First-principles data

| formula | case | functional | remark | result |
|---|---|---|---|---|
| GaN(10-10), with one NH2 on each top Ga and one H on each top N, after replacing 1.0 NH2 per nm² by Cl | reaction NH2(surface) + HCl(g) → Cl(surface) + NH3(g), 0.99 nm² cell | rev-vdW-DF2//r2SCAN+rVV10 | not checked against measurements | average reaction energy from zero to this coverage -1.09 eV |
| originally adsorbate-free Ge(100) with buckled dimer rows in p(2×2) order, with 1.6 S nm⁻² added by adsorption | reaction S(g) → S(surface), lateral cell area of 1.28 nm² | HSE06//r2SCAN+rVV10 | r2SCAN+rVV10 missed its lab check on metals; a rebuilt layer, which a real surface needn't reach | average reaction energy from zero to this coverage -3.94 eV |
| reorganized form of the bare monoclinic ZrO2 (001) facet after removal of 2.8 O/nm² and addition of 2 F in place of each | reaction O(surface) + 2 HF(g) → 2 F(surface) + H2O(g), lateral cell area of 1.07 nm² | r2SCAN+rVV10 | not checked against measurements | average reaction energy from zero to this coverage -2.84 eV; mean reaction energy between 0.9 nm⁻² and this coverage -2.73 eV |